DFT results

TaVO<sub>5</sub> [P2<sub>1</sub>/m] (+1.2% biaxial strain parallel to (001)) was studied in PBE+D3(BJ), where its E<sub>strain</sub> equals 2.622 meV/atom and its direction-averaged in-plane stress σ<sub>ip</sub> (positive for tension) equals 3.061 GPa.

Within PBEsol, BaPb2Zr3O9 [Amm2] (+1% uniaxial strain along [100]) is found to have an E<sub>strain</sub> of 0.934 meV/atom and a longitudinal stress in uniaxial tension (+) or compression (−) of 2.247 GPa.

cadmoselite (cadmium selenide) was studied in LDA, where its calculated minimum direct band gap equals 0.624 eV. Measurements on it find a band gap of 1.8 eV (hexagonal).

Within PW91, a 2D slab of Nb<sub>2</sub>Mo<sub>2</sub>S<sub>5</sub>Se<sub>3</sub> (isotropic in-plane strain of +1%) (remark: doubtful) is found to have an electron work function of 5.88 eV.

Within r2SCAN, CrSb<sub>3</sub>Fe<sub>2</sub>O<sub>9</sub> [C2/m] is found to have a largest on-site spin moment of 3.980 Bohr magnetons.

Ba<sub>2</sub>TiSnO<sub>6</sub> [Fm-3m] (-1.2% biaxial strain parallel to (001)) was studied in PBEsol, where its density ρ equals 6.836 g/cm^3, its average nearest-neighbor distance equals 2.142 Å, its distance from oxygen to the closest atom in its first coordination shell equals 1.947 Å, its maximum first-shell O–neighbour separation r<sub>max</sub> equals 2.091 Å and its out-of-plane strain normal to (001) equals 0.837 %.

Within PBEsol, Nb<sub>3</sub>CP<sub>2</sub> [R32] (remark: without LO-TO splitting) is found to have a highest Γ-point phonon frequency of 419 cm^-1.

Within LDA (VWN), L10 titanium aluminide is found to have a calculated band gap of 0.00 eV. In experiments on TiAl (phase not stated), the band gap is 0 eV (metallic, no gap).

A 2D slab of zirconium(IV) sulfide (isotropic in-plane strain of +3%) was studied in PBE, where its ionization potential equals 6.79 eV.

Within MACE-MPA-0 (machine-learned potential), Ru<sub>2</sub>Pd<sub>5</sub>Ge<sub>2</sub>Si<sub>2</sub> [P3m1] is found to have a ΔH<sub>f</sub> of -0.34 eV atom⁻¹.

La<sub>3</sub>Pb [Pm-3m] was studied in PBEsol, where its volume equals 31.7 Å3/atom.

IrCo<sub>2</sub>Ni [P4/mmm] (at 8 gigapascals) was studied in PBE, where its wavenumber of the lowest-lying optical phonon at the Brillouin zone centre (negative if imaginary) equals 126.6 cm^-1.